{"formula": "S1 Sb2", "sg": "P-3m1, trigonal", "xc": "r²SCAN+D4", "shear modulus [GPa]": 20, "Young's modulus [GPa]": 50}
{"formula": "tin(IV) selenide", "sg": "I-42d, tetragonal", "xc": "HSE06, with r²SCAN's spin-orbit correction", "theoretical band gap in the photodiode [eV]": 2.12}
{"formula": "Ba1 Cu1 Si1 Sr1", "sg": "R3m, rhombohedral", "xc": "r²SCAN+rVV10", "shear modulus [GPa]": 11, "Young's modulus [GPa]": 28}
{"formula": "Ba2 Fe2 Li1 N3", "sg": "C2/c, monoclinic", "xc": "r2SCAN", "bulk modulus [GPa]": 69}
{"formula": "Ba1 Rh2 Zn3", "sg": "Cmcm, orthorhombic", "xc": "linear response in r²SCAN", "electron-phonon coupling λ": 0.41}
{"formula": "O4 Zn2 Zr1", "sg": "C2/m, monoclinic", "xc": "r2SCAN", "net moment [μB/atom]": 0.00}
{"formula": "S2 Se1 Tb2", "sg": "Immm, orthorhombic", "xc": "Boltzmann equation in r²SCAN", "share of the lattice thermal conductivity that is tunnelling between modes at 300 K by the Boltzmann equation in r2SCAN [%]": 1.37, "ratio of the best direction's lattice thermal conductivity to the worst's at 300 K by the Boltzmann equation in r2SCAN": 1.85, "lattice thermal conductivity in its worst direction at 300 K by the Boltzmann equation in r2SCAN [W/(m K)]": 4.05, "mean width of the phonons, as a share of their frequency, at 300 K by the Boltzmann equation in r2SCAN [%]": 1.87, "mean lattice thermal conductivity in r2SCAN at 300 K [W/(m K)]": 6.18}
{"formula": "As1 Sc1 Te1", "sg": "Pnma, orthorhombic", "xc": "r2SCAN", "electron-phonon coupling λ with 0.1 electrons per atom in r2SCAN": 0.58, "logarithmic mean energy of the phonons that couple with 0.1 electrons per atom in r2SCAN [meV]": 12.2, "superconducting temperature by anisotropic theory with 0.1 electrons per atom in r2SCAN [K]": 3.2, "superconducting temperature with 0.1 electrons per atom in r2SCAN [K]": 2.7}
{"formula": "CsBeSbSe3", "sg": "P21/c", "xc": "r²SCAN+rVV10", "shear modulus [GPa]": 9, "Young's modulus [GPa]": 23}
{"formula": "Mg2 Ni2 O9 Ta2", "sg": "P-3c1, trigonal", "xc": "r²SCAN+U, at 300 K with vibrations", "volume at 300 K with vibrations by r2SCAN+U [Å³ per atom]": 10.79}
{"formula": "Al4 Pr1 Ru1(102) slab", "sg": "Pmma, orthorhombic", "xc": "r2SCAN", "surface energy [J/m2]": 1.48}
{"formula": "Bi1 Li1 O4 Pd2(102) slab", "sg": "P4/nmm, tetragonal", "xc": "r2SCAN", "remark": "may be polar", "surface energy [J/m2]": 0.86}
{"formula": "As2Te", "sg": "P-3m1", "xc": "r²SCAN+D4", "density [g/cm³]": 6.12, "energy above competing phases [meV/atom]": 53, "states at Fermi level [per eV per atom]": 0.05}
{"formula": "C2 Sc2 Ta1", "sg": "P-3m1, trigonal", "xc": "r2SCAN", "density [g/cm³]": 6.79, "energy above competing phases [meV/atom]": -56, "cohesive energy [eV/atom]": 6.99, "states at Fermi level [per eV per atom]": 0.29}
{"formula": "CuZn2GaTe4", "sg": "I-42m", "case": "(001) surface", "xc": "r²SCAN+rVV10", "surface energy [J/m2]": 0.59}
{"formula": "Ho1 Pt1", "sg": "Pnma, orthorhombic", "xc": "r2SCAN", "density [g/cm³]": 13.90, "energy above competing phases [meV/atom]": -96, "states at Fermi level [per eV per atom]": 0.52}
{"formula": "lanthanum zirconate", "sg": "Fd-3m, cubic", "xc": "DD-r²SCANH with spin-orbit coupling", "theoretical band gap [eV]": 6.46}
{"formula": "CaSb4O9", "sg": "P2/c", "xc": "Boltzmann equation in the hybrid HSE06", "share of the lattice thermal conductivity that is tunnelling between modes at 300 K by the Boltzmann equation in HSE06 [%]": 23.00, "ratio of the lattice thermal conductivity in HSE06 at 300 K in the best direction to that in the worst": 1.93, "lattice thermal conductivity in HSE06 at 300 K in the worst direction [W/(m K)]": 1.58, "mean width of the phonons, as a share of their frequency, in HSE06 at 300 K [%]": 3.2, "mean lattice thermal conductivity at 300 K by the Boltzmann equation in HSE06 [W/(m K)]": 2.14}
{"formula": "Dy3 Ge4 Sm2(11-3) slab", "sg": "P21/c, monoclinic", "xc": "r2SCAN", "surface energy [J/m2]": 1.20}
{"formula": "Cu2 Ge1 S2 Se2 Zn1", "sg": "C2, monoclinic", "xc": "r2SCAN", "shear modulus [GPa]": 33, "Young's modulus [GPa]": 87}
{"formula": "Co6 Ga1 Mn5", "sg": "Cmmm, orthorhombic", "case": "j: 1.3, double counting: fixed, bands: r2scan, kelvin: 600, wavelength: 5000", "xc": "r²SCAN+DMFT at 600 K with J = 1.3 eV and a fixed double counting, paramagnetic, from the conductivity under 0.5 eV", "plasma energy of the conductivity under 0.5 eV by DMFT [eV]": 3.72}
{"formula": "Ba3 Ca1 O9 Ti1 W1", "sg": "P63mc, hexagonal", "xc": "MPB, on r²SCAN with the gap of HSE06", "shortest wavelength at which a waveguide's dispersion is anomalous [nm]": 634}
{"formula": "Cu2 In2 Mg1 S5", "sg": "C2221, orthorhombic", "xc": "r2SCAN", "density [g/cm³]": 4.18, "energy above competing phases [meV/atom]": 12, "cohesive energy [eV/atom]": 3.74}
{"formula": "NaCl-type lanthanum antimonide", "xc": "r2SCAN", "net moment [μB/atom]": 0.00}
{"formula": "Cd1 Cu2 Se2 Si1 Te2", "sg": "C2, monoclinic", "case": "temperature: 300, mass of: Cd, mass: 200.6", "xc": "Boltzmann equation in r²SCAN+rVV10, with Cd's mass set to 200.6", "share of the lattice thermal conductivity that is tunnelling between modes at 300 K by the Boltzmann equation in r2SCAN, with one element's mass changed [%]": 2.60, "share of the heat-carrying phonons' scattering that is by four-phonon collisions at 300 K by the Boltzmann equation in r2SCAN, with one element's mass changed [%]": 15.5, "free path beyond which half of the heat is carried at 300 K by the Boltzmann equation in r2SCAN, with one element's mass changed [nm]": 129.7, "lattice thermal conductivity along a at 300 K by the Boltzmann equation in r2SCAN, with one element's mass changed [W/(m K)]": 2.65, "lattice thermal conductivity along b at 300 K by the Boltzmann equation in r2SCAN, with one element's mass changed [W/(m K)]": 3.13, "lattice thermal conductivity along c at 300 K by the Boltzmann equation in r2SCAN, with one element's mass changed [W/(m K)]": 3.16}
{"formula": "H7 Mg2 Sm1", "sg": "P41212, tetragonal", "xc": "HSE06+D3", "density [g/cm³]": 4.02, "energy above competing phases [meV/atom]": 6}
{"formula": "Mg1 Se8 Zn7", "sg": "F-43m, cubic", "xc": "HSE06", "complexity factor of the holes in HSE06": 1.9, "hole mass in HSE06, in the lightest direction [mₑ]": 0.72, "hole mass in HSE06, in the heaviest direction [mₑ]": 0.72, "least vertical distance from the holes' band to the next, near its edge, in HSE06 [eV]": 0.00, "assured complexity factor of the holes in HSE06": 1.9, "assured density-of-states mass of the holes in HSE06 [mₑ]": 1.10}
{"formula": "LaCu2In2", "sg": "P4/nmm", "xc": "r²SCAN+rVV10", "energy of formation [eV/atom]": -0.37}
{"formula": "Ga2 O9 Y4", "sg": "P21/c, monoclinic", "case": "compare: mixture", "xc": "PBEsol against the same mixture relaxed again", "energy in PBEsol above the mixture of its competing phases [meV per atom]": 34}
{"formula": "murdochite-type Mg6MnO8", "case": "temperature: 300, grain: 20, mass of: Mn, mass: 24.3", "xc": "Boltzmann equation in r²SCAN+U, with Mn's mass set to 24.3", "mean width of the phonons, as a share of their frequency, at 300 K by the Boltzmann equation in r2SCAN+U, with one element's mass changed [%]": 0.81, "share of the lattice thermal conductivity that is tunnelling between modes at 300 K by the Boltzmann equation in r2SCAN+U, with one element's mass changed [%]": 3.90, "share of the heat-carrying phonons' scattering that is by four-phonon collisions at 300 K by the Boltzmann equation in r2SCAN+U, with one element's mass changed [%]": 4.2, "free path beyond which half of the heat is carried at 300 K by the Boltzmann equation in r2SCAN+U, with one element's mass changed [nm]": 37.6}
{"formula": "C2 P1 Ti3", "sg": "P63/mmc, hexagonal", "xc": "r2SCAN", "net moment [μB/atom]": 0.00}
{"formula": "MoTeSe", "sg": "P-3m1", "xc": "Boltzmann equation in r²SCAN+rVV10", "share of the lattice thermal conductivity that is tunnelling between modes at 300 K by the Boltzmann equation in r2SCAN [%]": 0.14, "ratio of the best direction's lattice thermal conductivity to the worst's at 300 K by the Boltzmann equation in r2SCAN": 15.95, "lattice thermal conductivity in its worst direction at 300 K by the Boltzmann equation in r2SCAN [W/(m K)]": 1.99, "mean width of the phonons, as a share of their frequency, at 300 K by the Boltzmann equation in r2SCAN [%]": 0.36, "mean lattice thermal conductivity at 300 K by the Boltzmann equation in r2SCAN [W/(m K)]": 21.81}